ωB97M-V//r2SCAN+rVV10 predicts that the reaction O-H* + Hf(OtBu)4 → O-Hf(OtBu)3* + tBuOH (Hf(OtBu)4 = tetrakis(tert-butoxo)hafnium) at a full inhibitor layer of (dimethylamino)trimethylsilane (bound by SiMe3(NMe2) + H* → SiC3H9* + C2H7N; 2.5 per nm²) on amorphous HfO₂ film surface with an areal OH density of 6.7/nm² (simulation cell cross-section 1.19 nm²) (remark: not checked against measurements; a surface atom is drawn up, over an unknown barrier; an unconfirmed saddle; one patch of a glass that a learned potential made; the top may be a constrained point on the way into the layer) has a transition-state energy (relative to the separated reactants) of 0.34 eV. optB88-vdW//r2SCAN+rVV10 gives the reaction C3H7O* + H2 → iPrOH + H* at a full inhibitor layer of isopropanol (bound by iPrOH → C3H7O* + ½ H2; 3.8 per nm²) on bare Ru(0001) surface (simulation cell cross-section 1.57 nm²) (remark: r2SCAN+rVV10 missed its lab check on layers' densities and losses; a lower path may exist) a transition-state energy (relative to the separated reactants) of 0.36 eV.